Crystal & System & Theory & Remark & Result \\
\hline
fluorinated monoclinic HfO2(-111), with 18.3 F per nm² & ligand transfer F* + Si(CH3)3(NMe2) → NMe2* + SiF(CH3)3, which hands NMe2 to a top Hf atom (originally bonded to 5 F and 3 O), 1.31 nm² cell & r2SCAN+rVV10 & the starting site has a lower form; the surface is metastable, as it has a lower form & QTAIM charge of the reacting Hf atom in the transition state 2.79 e; QTAIM charge of the reacting F atom in the transition state -0.82 e; QTAIM charge of the reacting Si atom in the transition state 2.95 e; QTAIM charge of the reacting N atom in the transition state -1.28 e \\
transition-state structure for Cl diffusing into the Ru(0001) slab & areal density 1.7 Cl nm⁻², hop between the lowest-energy on-surface site and the lowest-energy site 2.15–4.3 Å beneath the surface & rev-vdW-DF2 & rough, as the saddle is mainly a motion of other atoms; the saddle leads to a state with a displaced host atom & frozen-host vibration frequency of the chlorine atom for the softer of its two modes transverse to the path 377 cm⁻¹; vibrational wavenumber of Cl in the frozen host (upper of two modes normal to the path) 382 cm⁻¹ \\
wurtzite Zn0.67Mg0.33O with Si on 2.08% of the cation sites and compensating vacancies on 2.08% of the cation sites & stress-free, one quasi-random Zn30Mg16SiO48 cell & r2SCAN+rVV10 & - & ECN(Zn) 3.9; mean bond distance of Zn to its bonded neighbours 1.966 Å; ECN(Mg) 4.0; mean bond distance of Mg to its bonded neighbours 1.961 Å; ECN(Si) 4.0; mean bond distance of Si to its bonded neighbours 1.654 Å \\
V_O with 2 N substituting for 2 adjacent O, near the amorphous Al2O3/amorphous InGaZn4O7 interface & distance from interface 1 into the amorphous Al2O3: 0.1 Å & HSE06 & one site in one model; shallow levels aren't counted; involves a charge at which two N have bonded as N2 or its anion; the defect moves or rebonds away from this site; includes a wider rearrangement of the stack & equilibrium trap charge state with EF at Ev of a-InGaZn4O7 6 e \\